Simulation summary

BEEF-vdW predicts that As substituting for Te (next to 4 Cd) in Cd3HgSeTe3 (P3m1) (1 in 12) has a substitution energy E_sub of 1.4 eV. DFT-r2SCAN gives a substitutional iron impurity at the manganese site in tetragonal Y₂MnNi₄P₃ (P4̄m2, no. 115) (site fraction 1/4) a substitution energy E_sub of 0.2 eV. DFT-r2SCAN gives a substitutional phosphorus impurity at the germanium site in orthorhombic ordered Sn₀.₁₂₅Ge₀.₁₂₅Si₀.₇₅ (Pmm2, no. 25) (site fraction 1/4) (remark: doubtful) a substitution energy E_sub of 0.3 eV. PET-OMat-S (machine-learned potential) predicts that Ni substituting for Cu (site 2 of 2) in Y2Cu2Te (P-6m2) (1 in 12) has a substitution energy E_sub of -0.3 eV. PET-OMat-S (machine-learned potential) gives a substitutional silver impurity at the palladium site in tetragonal Fe₃PtPdNi₃ (P4mm, no. 99) (site fraction 1/4) a substitution energy E_sub of 1.1 eV. DFT-HSE06 predicts that a substitutional magnesium impurity at the zinc site (site 1 of 2) in rhombohedral HgZn₂S₃ (R3m, no. 160) (site fraction 1/8) (remark: doubtful: it includes the strain energy of another functional's geometry) has a substitution energy E_sub of -1.3 eV. DFT-r2SCAN gives a substitutional bromine impurity at the selenium site (site 3 of 4) in monoclinic CsTi₅Se₈ (C2/m, no. 12) (site fraction 1/16) a substitution energy E_sub of 0.1 eV. SevenNet-l3i5+D3(BJ) (machine-learned potential) predicts that a substitutional antimony impurity at the bismuth site (site 2 of 2) in beta-BiTaO₄ (site fraction 1/4) has a substitution energy E_sub of 0.4 eV.